Relaxed structures from a DFT study of F on C's site at the C core of the Frank partial of vacancy type in SiC (P63mc)

They can include metastable forms and reference structures, such as a clean host or a free molecule. Learned potentials proposed many of the starting structures, and made any amorphous part.

The defect in the dipole's cell (C359FSi360, charge +1), relaxed in r2SCAN:
720
Lattice="15.9459 -19.0004 0.0069 16.0182 19.0004 0.1043 0 0 12.3107" pbc="T T T"
C 15.937 -9.075 0.032
Si 19.473 -8.431 0.048
C 14.199 -6.492 0.05
C 10.74 -3.766 0.029
C 9.016 2.965 0.046
C 19.483 -6.544 0.069
Si 15.985 -5.932 0.066
Si 21.237 -5.862 0.072
C 16.034 -4.061 0.099
C 21.254 -3.997 0.091
Si 12.571 -3.351 0.084
Si 17.798 -3.438 0.105
C 17.875 -1.564 0.142
C 12.753 -1.525 0.131
Si 16.136 -0.938 0.149
Si 21.358 -0.912 0.145
Si 9.424 1.223 0.054
C 14.284 3.407 0.144
C 19.488 3.423 0.147
Si 10.763 3.798 0.113
Si 21.245 3.991 0.141
Si 16.028 4.056 0.139
C 10.699 5.634 0.092
Si 7.113 5.761 0.053
C 16.007 5.93 0.113
C 21.273 5.852 0.105
Si 12.466 6.391 0.102
Si 17.769 6.573 0.11
C 7.127 7.662 0.056
C 12.471 8.262 0.086
C 17.768 8.466 0.09
Si 10.662 8.689 0.076
Si 15.992 9.082 0.088
Si 11.06 -0.876 0.159
C 11.148 0.922 0.182
C 16.116 0.928 0.18
Si 14.381 1.547 0.186
Si 19.535 1.552 0.212
C 21.271 0.917 0.296
C 25.258 0.462 1.346
Si 4.48 -2.29 1.449
C 4.533 -0.341 1.399
Si 0.79 0.327 1.443
Si 6.398 0.307 1.366
C 16.782 -16.751 1.482
C 18.617 -14.197 1.527
C 13.231 -14.038 1.506
Si 15.029 -13.488 1.519
C 15.042 -11.571 1.546
C 9.729 -11.101 1.522
Si 13.286 -10.827 1.54
C 7.945 -8.388 1.508
Si 11.518 -8.159 1.543
C 6.177 -5.655 1.491
Si 7.979 -5.207 1.488
C 8.034 -3.254 1.457
C 2.645 -2.89 1.462
Si 24.228 -1.102 1.537
C 30.895 -0.304 1.548
Si 27.185 0.532 1.483
F 8.864 0.695 1.498
C 6.346 2.319 1.485
Si 2.66 2.883 1.485
Si 20.403 -13.511 1.55
C 20.401 -11.584 1.573
Si 18.606 -10.993 1.563
C 18.599 -9.095 1.581
C 13.268 -8.936 1.557
C 23.926 -8.743 1.596
Si 16.831 -8.457 1.577
Si 22.119 -8.302 1.593
C 16.846 -6.568 1.602
C 22.12 -6.435 1.607
C 11.524 -6.279 1.562
Si 18.612 -5.936 1.611
Si 13.342 -5.84 1.592
Si 23.867 -5.707 1.598
C 18.648 -4.063 1.638
C 13.399 -3.987 1.634
C 23.846 -3.888 1.595
Si 15.185 -3.421 1.644
Si 20.398 -3.403 1.638
Si 9.899 -3.131 1.589
Si 25.499 -2.974 1.591
C 29.113 -2.931 1.569
C 27.363 2.521 1.567
Si 29.184 3.026 1.582
Si 8.031 3.317 1.61
Si 23.874 3.8 1.576
C 8.031 5.22 1.6
C 23.93 5.647 1.59
C 13.364 5.837 1.647
Si 25.751 6.001 1.605
Si 9.776 6.106 1.629
Si 15.122 6.536 1.648
Si 20.412 6.51 1.641
C 9.797 7.985 1.616
Si 7.982 8.381 1.598
C 15.121 8.423 1.628
C 20.416 8.394 1.623
Si 23.993 8.721 1.613
Si 13.33 8.946 1.624
Si 18.655 9.081 1.625
C 13.32 10.844 1.605
C 18.645 10.983 1.61
Si 11.512 11.303 1.598
Si 22.208 11.423 1.61
Si 16.861 11.638 1.605
C 11.498 13.217 1.587
C 16.849 13.562 1.588
Si 13.22 14.091 1.581
Si 18.648 14.182 1.587
Si 14.975 16.757 1.562
C 15.274 -1.555 1.688
C 20.49 -1.542 1.678
C 10.312 -1.415 1.708
Si 13.544 -0.928 1.709
Si 18.732 -0.936 1.686
C 13.531 0.917 1.74
C 18.689 0.928 1.74
Si 16.952 1.561 1.717
C 11.653 3.314 1.681
C 16.89 3.438 1.681
C 22.089 3.361 1.684
Si 13.397 3.985 1.678
Si 18.638 4.056 1.681
C 18.637 5.933 1.652
Si 11.782 1.496 1.773
Si 22.164 1.516 1.873
Si 24.477 1.276 2.832
C 7.21 -0.375 2.933
C 14.039 -16.691 3.013
Si 15.869 -16.096 3.025
Si 12.379 -13.3 3.049
Si 8.846 -7.857 3.048
C 8.833 -5.956 3.035
Si 5.325 -4.93 3.025
C 5.372 -2.972 3
Si 7.218 -2.435 2.988
C 1.717 -0.322 2.976
C 28.06 -0.269 3.045
Si 3.557 0.311 2.959
C 3.583 2.242 3.018
Si 5.393 2.924 3.045
C 15.912 -14.172 3.054
Si 17.709 -13.553 3.069
C 17.717 -11.636 3.095
C 12.383 -11.387 3.074
Si 15.942 -10.97 3.09
Si 21.264 -10.881 3.119
Si 10.636 -10.575 3.065
C 15.937 -9.075 3.109
C 21.254 -8.995 3.127
C 10.601 -8.683 3.077
Si 14.18 -8.371 3.103
Si 19.474 -8.433 3.125
Si 24.8 -8.037 3.137
C 14.199 -6.493 3.128
C 19.483 -6.545 3.146
C 24.802 -6.167 3.136
Si 15.985 -5.932 3.144
Si 21.238 -5.863 3.149
Si 10.669 -5.611 3.115
Si 26.523 -5.265 3.132
Si 22.993 -3.314 3.133
C 26.495 -3.336 3.127
Si 28.16 -2.331 3.103
C 23.155 -1.417 3.108
Si 29.959 0.357 3.082
C 24.695 3.093 3.094
Si 26.541 3.324 3.115
C 5.381 4.878 3.084
C 26.599 5.246 3.14
Si 7.116 5.749 3.134
Si 23.072 6.329 3.14
C 7.128 7.655 3.133
C 23.075 8.204 3.15
C 10.664 10.565 3.138
C 21.307 10.852 3.147
C 15.975 10.983 3.146
Si 14.176 11.555 3.14
Si 19.543 11.593 3.146
C 14.15 13.496 3.123
C 19.539 13.519 3.129
Si 15.931 14.19 3.122
C 15.907 16.12 3.105
Si 17.73 16.753 3.1
C 16.032 -4.061 3.177
C 21.255 -3.997 3.168
C 10.72 -3.762 3.18
Si 12.55 -3.351 3.184
Si 17.797 -3.437 3.182
C 17.871 -1.564 3.219
Si 16.131 -0.937 3.226
Si 21.359 -0.912 3.222
C 8.91 2.81 3.187
C 14.282 3.404 3.217
C 19.489 3.423 3.223
Si 10.689 3.723 3.207
Si 21.246 3.991 3.218
Si 16.025 4.055 3.214
C 10.67 5.59 3.175
C 16.004 5.928 3.19
C 21.273 5.852 3.181
Si 12.448 6.37 3.181
Si 17.767 6.572 3.186
C 12.465 8.25 3.164
C 17.766 8.465 3.166
Si 10.659 8.685 3.155
Si 21.321 8.958 3.157
Si 15.99 9.079 3.164
C 12.679 -1.519 3.264
Si 10.949 -0.895 3.312
C 10.84 0.879 3.297
C 16.108 0.929 3.253
Si 14.369 1.544 3.258
Si 19.536 1.553 3.288
Si 8.924 0.887 3.436
C 21.272 0.918 3.373
Si 6.23 0.251 4.424
C 25.259 0.461 4.424
C 7.994 -3.33 4.527
C 2.624 -2.903 4.54
Si 4.445 -2.307 4.53
C 4.431 -0.356 4.503
Si 0.781 0.326 4.523
C 16.778 -16.752 4.561
C 18.614 -14.197 4.605
C 13.231 -14.039 4.584
Si 15.029 -13.489 4.597
Si 20.4 -13.51 4.629
C 15.042 -11.572 4.623
C 9.729 -11.102 4.6
Si 18.606 -10.993 4.641
Si 13.286 -10.828 4.617
C 13.269 -8.938 4.635
C 7.944 -8.39 4.586
Si 11.518 -8.164 4.625
C 11.529 -6.287 4.648
C 6.163 -5.676 4.569
Si 7.967 -5.237 4.557
C 29.111 -2.932 4.647
Si 24.229 -1.102 4.614
C 30.891 -0.306 4.626
Si 27.185 0.531 4.56
C 6.306 2.29 4.597
C 27.363 2.52 4.645
Si 2.654 2.883 4.564
Si 14.972 16.755 4.64
C 20.4 -11.584 4.651
C 18.599 -9.095 4.658
C 23.926 -8.745 4.674
Si 16.831 -8.458 4.654
Si 22.119 -8.302 4.671
C 16.847 -6.568 4.678
C 22.12 -6.435 4.685
Si 18.613 -5.936 4.688
Si 13.346 -5.843 4.671
Si 23.868 -5.708 4.675
C 18.649 -4.063 4.713
C 13.404 -3.991 4.714
C 23.846 -3.888 4.672
Si 15.186 -3.422 4.721
Si 20.399 -3.403 4.714
Si 9.812 -3.054 4.71
Si 25.499 -2.974 4.668
Si 29.184 3.026 4.66
Si 8.004 3.307 4.701
C 11.649 3.299 4.743
Si 23.874 3.8 4.654
Si 13.391 3.98 4.745
C 8.021 5.216 4.688
C 23.93 5.647 4.667
C 13.36 5.832 4.723
C 18.637 5.933 4.728
Si 25.751 6.001 4.683
Si 9.769 6.098 4.708
Si 15.119 6.534 4.723
Si 20.413 6.51 4.718
C 9.796 7.981 4.694
Si 7.981 8.378 4.675
C 15.12 8.421 4.705
C 20.417 8.393 4.7
Si 23.993 8.72 4.691
Si 13.328 8.942 4.699
Si 18.655 9.079 4.701
C 13.32 10.842 4.681
C 18.643 10.979 4.685
Si 11.512 11.302 4.675
Si 22.201 11.413 4.687
Si 16.859 11.634 4.682
C 11.498 13.216 4.665
C 16.842 13.556 4.665
Si 13.219 14.09 4.659
Si 18.638 14.173 4.664
C 15.271 -1.554 4.763
C 20.491 -1.542 4.754
Si 13.543 -0.922 4.785
Si 18.732 -0.936 4.76
C 13.502 0.921 4.784
C 18.689 0.929 4.814
Si 11.736 1.48 4.809
Si 16.951 1.563 4.787
C 16.89 3.439 4.755
C 22.089 3.361 4.761
Si 18.638 4.057 4.756
C 9.89 -1.214 4.908
Si 22.166 1.516 4.949
C 8.707 -0.18 5.229
C 7.26 -0.593 5.752
Si 24.477 1.275 5.909
Si 7.159 -2.542 6.023
Si 3.525 0.31 6.046
C 14.037 -16.692 6.091
Si 15.867 -16.097 6.104
C 15.911 -14.173 6.132
Si 17.707 -13.553 6.147
Si 12.379 -13.3 6.127
Si 10.635 -10.577 6.143
Si 8.848 -7.859 6.125
C 8.836 -5.958 6.109
Si 5.306 -4.959 6.101
C 5.332 -3.017 6.075
C 1.699 -0.324 6.064
C 28.059 -0.27 6.123
C 3.567 2.242 6.104
Si 5.376 2.927 6.126
C 17.717 -11.635 6.173
C 12.383 -11.388 6.152
Si 15.941 -10.97 6.167
Si 21.262 -10.878 6.197
C 15.938 -9.076 6.187
C 21.253 -8.992 6.205
C 10.6 -8.687 6.155
Si 14.181 -8.372 6.18
Si 19.474 -8.432 6.203
Si 24.8 -8.036 6.213
C 14.202 -6.494 6.205
C 19.484 -6.545 6.223
C 24.802 -6.166 6.213
Si 15.987 -5.933 6.22
Si 21.238 -5.863 6.226
Si 10.668 -5.592 6.182
Si 26.523 -5.265 6.21
C 21.256 -3.997 6.244
C 10.717 -3.725 6.235
Si 22.994 -3.314 6.21
C 26.495 -3.336 6.205
Si 28.159 -2.332 6.181
C 23.157 -1.418 6.184
Si 29.957 0.356 6.162
C 24.694 3.093 6.172
Si 26.54 3.323 6.193
C 5.373 4.881 6.165
C 26.599 5.245 6.217
Si 7.109 5.756 6.211
Si 23.072 6.329 6.218
C 7.125 7.659 6.211
C 23.075 8.203 6.228
C 12.467 8.254 6.242
C 17.767 8.465 6.244
Si 10.66 8.686 6.23
Si 21.32 8.955 6.236
Si 15.991 9.079 6.241
C 10.664 10.565 6.215
C 21.303 10.846 6.227
C 15.975 10.982 6.223
Si 14.175 11.554 6.217
Si 19.536 11.584 6.224
C 14.148 13.495 6.201
C 19.525 13.503 6.207
Si 15.929 14.188 6.2
C 15.902 16.117 6.184
Si 17.721 16.749 6.181
C 16.036 -4.061 6.252
Si 17.799 -3.437 6.258
Si 12.555 -3.348 6.255
C 17.873 -1.563 6.293
C 12.681 -1.518 6.326
Si 16.133 -0.936 6.298
Si 21.361 -0.912 6.298
C 16.103 0.93 6.317
Si 14.361 1.549 6.315
C 8.975 2.871 6.26
C 14.282 3.407 6.286
C 19.489 3.423 6.299
Si 10.727 3.751 6.279
Si 21.246 3.991 6.295
Si 16.026 4.056 6.287
C 10.685 5.604 6.252
C 16.005 5.929 6.266
C 21.273 5.852 6.259
Si 12.456 6.377 6.258
Si 17.768 6.572 6.263
Si 10.975 -0.88 6.388
C 11.022 0.908 6.411
C 21.274 0.918 6.448
Si 19.539 1.553 6.361
Si 9.224 1.052 6.541
Si 6.327 0.242 7.417
C 4.487 -0.356 7.545
C 25.257 0.462 7.502
C 16.775 -16.751 7.642
C 6.166 -5.679 7.645
Si 7.973 -5.241 7.633
C 8.001 -3.336 7.589
C 2.626 -2.901 7.618
Si 4.451 -2.313 7.602
Si 0.776 0.326 7.606
Si 27.184 0.532 7.639
C 6.34 2.292 7.646
Si 2.65 2.885 7.644
C 18.611 -14.195 7.685
C 13.231 -14.039 7.662
Si 15.028 -13.489 7.675
Si 20.396 -13.506 7.706
C 15.042 -11.571 7.701
C 20.399 -11.581 7.729
C 9.728 -11.104 7.678
Si 18.605 -10.992 7.718
Si 13.285 -10.827 7.695
C 18.599 -9.094 7.736
C 13.268 -8.936 7.712
Si 16.831 -8.458 7.732
C 7.945 -8.389 7.664
Si 22.118 -8.3 7.748
Si 11.517 -8.158 7.699
C 11.527 -6.276 7.717
Si 13.347 -5.841 7.745
Si 25.499 -2.974 7.746
C 29.111 -2.932 7.726
Si 24.228 -1.102 7.692
C 30.888 -0.306 7.708
C 27.363 2.52 7.723
Si 29.183 3.026 7.739
Si 23.873 3.8 7.732
C 23.929 5.646 7.745
Si 7.981 8.384 7.75
C 11.498 13.217 7.743
C 16.842 13.557 7.743
Si 13.219 14.09 7.737
Si 18.637 14.172 7.742
Si 14.971 16.755 7.72
C 23.925 -8.741 7.751
C 16.849 -6.569 7.755
C 22.119 -6.433 7.762
Si 18.614 -5.936 7.765
Si 23.867 -5.707 7.753
C 18.652 -4.063 7.789
C 13.407 -3.99 7.786
C 23.846 -3.887 7.751
Si 15.191 -3.423 7.795
Si 20.401 -3.403 7.791
Si 9.822 -3.035 7.771
C 15.281 -1.556 7.835
C 20.494 -1.542 7.829
Si 18.737 -0.936 7.834
Si 8.024 3.326 7.769
C 11.678 3.323 7.825
C 16.892 3.439 7.828
C 22.088 3.361 7.84
Si 13.413 3.995 7.824
Si 18.639 4.057 7.832
C 8.022 5.228 7.761
C 13.37 5.843 7.801
C 18.638 5.933 7.806
Si 25.751 5.999 7.76
Si 9.775 6.106 7.782
Si 15.126 6.54 7.801
Si 20.413 6.509 7.796
C 9.796 7.986 7.771
C 15.123 8.425 7.784
C 20.417 8.392 7.779
Si 23.993 8.72 7.769
Si 13.331 8.946 7.777
Si 18.655 9.078 7.78
C 13.321 10.844 7.759
C 18.642 10.977 7.766
Si 11.512 11.303 7.752
Si 22.202 11.41 7.765
Si 16.858 11.634 7.76
Si 13.558 -0.919 7.854
C 13.565 0.924 7.874
C 18.693 0.929 7.886
Si 11.834 1.513 7.912
Si 16.957 1.563 7.855
C 9.943 -1.194 7.954
Si 22.163 1.515 8.028
C 8.768 -0.132 8.202
C 7.331 -0.577 8.755
Si 24.476 1.275 8.988
C 5.353 -3 9.147
Si 7.189 -2.531 9.082
C 1.721 -0.321 9.134
Si 3.563 0.314 9.111
C 14.037 -16.691 9.17
Si 15.867 -16.096 9.183
C 15.91 -14.172 9.211
Si 17.707 -13.552 9.226
Si 12.379 -13.3 9.205
C 12.383 -11.387 9.23
Si 15.941 -10.97 9.245
Si 10.635 -10.577 9.219
C 10.6 -8.687 9.229
Si 8.85 -7.856 9.204
C 8.839 -5.955 9.188
Si 5.316 -4.951 9.177
C 28.059 -0.269 9.202
Si 29.957 0.357 9.242
C 3.583 2.244 9.174
Si 5.394 2.923 9.192
C 5.378 4.881 9.234
C 17.716 -11.634 9.251
Si 21.26 -10.873 9.273
C 15.938 -9.075 9.264
C 21.251 -8.989 9.283
Si 14.182 -8.372 9.257
Si 19.472 -8.43 9.281
Si 24.799 -8.034 9.291
C 14.204 -6.495 9.28
C 19.482 -6.543 9.302
C 24.801 -6.165 9.291
Si 15.989 -5.934 9.296
Si 21.237 -5.862 9.304
Si 10.67 -5.586 9.254
Si 26.523 -5.264 9.288
C 16.041 -4.063 9.326
C 21.255 -3.996 9.323
C 10.722 -3.716 9.299
Si 17.803 -3.439 9.334
Si 12.563 -3.346 9.326
Si 22.993 -3.313 9.289
C 26.495 -3.335 9.283
Si 28.159 -2.331 9.26
C 23.155 -1.417 9.263
C 8.99 2.879 9.321
C 24.694 3.093 9.25
Si 26.54 3.324 9.271
C 26.598 5.245 9.296
C 10.689 5.614 9.328
Si 7.106 5.772 9.28
C 16.011 5.933 9.344
C 21.272 5.852 9.337
Si 23.072 6.329 9.296
Si 12.462 6.384 9.335
Si 17.771 6.574 9.342
C 7.123 7.67 9.285
C 23.075 8.204 9.306
C 12.469 8.259 9.32
C 17.769 8.466 9.323
Si 10.661 8.69 9.307
Si 21.321 8.956 9.315
Si 15.993 9.082 9.319
C 10.664 10.568 9.292
C 21.305 10.848 9.307
C 15.976 10.985 9.302
Si 14.176 11.556 9.295
Si 19.539 11.587 9.302
C 14.15 13.497 9.279
C 19.532 13.509 9.284
Si 15.931 14.19 9.279
C 15.907 16.12 9.262
Si 17.73 16.753 9.259
C 17.885 -1.566 9.368
C 12.705 -1.516 9.394
Si 11.003 -0.872 9.447
Si 16.151 -0.937 9.37
Si 21.358 -0.912 9.377
C 16.138 0.928 9.395
Si 14.414 1.554 9.393
Si 19.533 1.552 9.441
C 14.299 3.413 9.365
C 19.486 3.423 9.378
Si 10.744 3.763 9.352
Si 21.244 3.991 9.374
Si 16.037 4.061 9.366
C 11.055 0.921 9.475
C 21.269 0.917 9.527
Si 9.24 1.048 9.568
Si 6.351 0.269 10.515
C 4.511 -0.345 10.618
C 25.257 0.462 10.58
C 16.782 -16.75 10.717
C 13.231 -14.038 10.74
C 7.946 -8.386 10.742
C 6.172 -5.669 10.722
Si 7.978 -5.229 10.712
C 8.014 -3.317 10.665
C 2.64 -2.894 10.695
Si 4.471 -2.3 10.679
Si 0.793 0.328 10.681
Si 27.184 0.532 10.717
C 6.356 2.31 10.72
Si 2.659 2.884 10.719
C 18.616 -14.196 10.76
Si 15.028 -13.488 10.753
Si 20.401 -13.508 10.782
C 15.042 -11.571 10.779
C 20.401 -11.581 10.805
C 9.729 -11.101 10.756
Si 18.606 -10.992 10.796
Si 13.286 -10.828 10.773
C 18.599 -9.094 10.814
C 13.27 -8.937 10.789
C 23.924 -8.74 10.829
Si 16.831 -8.457 10.81
Si 22.118 -8.299 10.826
Si 11.519 -8.164 10.771
C 16.847 -6.568 10.835
C 22.119 -6.433 10.841
C 11.532 -6.288 10.783
Si 18.612 -5.935 10.844
Si 13.349 -5.844 10.819
Si 23.867 -5.707 10.831
C 23.845 -3.887 10.829
Si 9.835 -3.027 10.839
Si 25.499 -2.973 10.824
C 29.113 -2.931 10.804
Si 24.228 -1.102 10.77
C 30.897 -0.304 10.784
C 27.362 2.52 10.801
Si 29.183 3.026 10.817
Si 8.032 3.367 10.817
Si 23.873 3.8 10.809
C 8.019 5.253 10.824
C 23.929 5.647 10.823
Si 25.751 6.001 10.838
C 9.796 7.993 10.847
Si 7.98 8.385 10.829
Si 23.994 8.722 10.847
C 13.321 10.846 10.837
C 18.644 10.981 10.845
Si 11.512 11.304 10.83
Si 22.205 11.417 10.843
Si 16.861 11.637 10.839
C 11.498 13.218 10.821
C 16.847 13.561 10.821
Si 13.22 14.092 10.815
Si 18.645 14.179 10.82
Si 14.975 16.758 10.798
C 18.649 -4.062 10.87
C 13.414 -3.994 10.855
Si 15.198 -3.425 10.869
Si 20.399 -3.402 10.871
C 15.307 -1.56 10.904
C 20.492 -1.542 10.91
Si 13.594 -0.921 10.914
Si 18.733 -0.937 10.917
C 13.614 0.923 10.934
Si 16.954 1.562 10.947
C 11.696 3.335 10.898
C 16.889 3.438 10.913
C 22.087 3.36 10.917
Si 13.426 4.002 10.901
Si 18.638 4.057 10.914
C 13.377 5.849 10.878
C 18.638 5.933 10.885
Si 9.778 6.118 10.856
Si 15.131 6.543 10.879
Si 20.413 6.51 10.875
C 15.125 8.427 10.861
C 20.417 8.394 10.858
Si 13.333 8.949 10.855
Si 18.656 9.081 10.859
C 9.975 -1.181 11.005
C 18.691 0.928 10.972
Si 11.906 1.526 10.953
Si 22.162 1.515 11.106
C 8.804 -0.076 11.241
C 7.358 -0.527 11.864
Si 24.476 1.276 12.065
C 14.039 -16.691 12.246
C 5.374 -2.981 12.227
Si 7.217 -2.49 12.164
C 1.735 -0.318 12.213
Si 3.586 0.316 12.194
C 3.59 2.245 12.249
Si 15.87 -16.096 12.259
C 15.912 -14.172 12.288
Si 17.71 -13.552 12.302
Si 12.379 -13.299 12.282
C 17.717 -11.635 12.329
C 12.382 -11.386 12.307
Si 15.942 -10.97 12.323
Si 10.635 -10.573 12.297
C 10.601 -8.681 12.307
Si 14.18 -8.371 12.336
Si 8.846 -7.851 12.284
C 8.836 -5.946 12.27
Si 10.677 -5.611 12.315
Si 5.325 -4.935 12.254
Si 28.16 -2.331 12.337
C 23.155 -1.417 12.341
C 28.06 -0.269 12.279
Si 29.96 0.357 12.317
Si 5.397 2.928 12.27
C 24.694 3.093 12.327
Si 26.54 3.324 12.348
C 5.382 4.883 12.311
C 15.912 16.122 12.339
Si 17.738 16.756 12.336
Si 21.263 -10.878 12.352
C 21.253 -8.992 12.36
Si 24.799 -8.035 12.37
C 24.802 -6.166 12.369
Si 26.523 -5.264 12.366
Si 22.992 -3.314 12.367
C 26.495 -3.335 12.361
C 26.598 5.246 12.373
Si 23.072 6.329 12.374
C 23.075 8.205 12.383
Si 21.322 8.96 12.393
C 10.664 10.568 12.371
C 21.308 10.854 12.385
C 15.976 10.986 12.381
Si 14.177 11.557 12.374
Si 19.543 11.593 12.38
C 14.152 13.498 12.357
C 19.54 13.518 12.362
Si 15.934 14.193 12.357
